Computed values

| crystal | space group | method | remark | result |
|---|---|---|---|---|
| TiMnGaC | P63mc | r²SCAN | doubtful | Hill-averaged shear modulus G_H 93.20 GPa; isotropic Young's modulus in the Voigt–Reuss–Hill (VRH) scheme 217.8 GPa; elastic constant C11 192.1 GPa; elastic constant C12 22.85 GPa; elastic constant C13 81.77 GPa; elastic constant C33 274.9 GPa |
| LaCeCoNiN | Imma | SevenNet-l3i5 (machine-learned potential) | - | Hill-averaged shear modulus G_H 29.95 GPa; isotropic Young's modulus in the Voigt–Reuss–Hill (VRH) scheme 81.73 GPa; highest phonon frequency at q = 0 for the cell used in the calculation 635.3 cm⁻¹; energy relative to the composition-weighted average of La2CoNiN and Ce2CoNiN in their P4/mmm forms 10.75 meV/atom; polycrystalline Poisson's ratio ν (Hill average) 0.364; polycrystalline P-wave velocity 4.329 km/s |
| WCoPt | Imm2 | PET-OMat-S (machine-learned potential) | - | Hill-averaged shear modulus G_H 107.0 GPa; isotropic Young's modulus in the Voigt–Reuss–Hill (VRH) scheme 281.9 GPa; polycrystalline Poisson's ratio ν (Hill average) 0.317; polycrystalline P-wave velocity 4.801 km/s; transverse elastic wave velocity in the polycrystal 2.483 km/s; Debye temperature Θ_D from the average sound velocity 343.7 K |
| BaCa4Se5 | C2/m | PET-OMAD-S (machine-learned potential) | - | Hill-averaged shear modulus G_H 29.21 GPa; isotropic Young's modulus in the Voigt–Reuss–Hill (VRH) scheme 72.29 GPa; highest phonon frequency at q = 0 for the cell used in the calculation 218.2 cm⁻¹; polycrystalline Poisson's ratio ν (Hill average) 0.237; polycrystalline P-wave velocity 4.482 km/s; transverse elastic wave velocity in the polycrystal 2.630 km/s |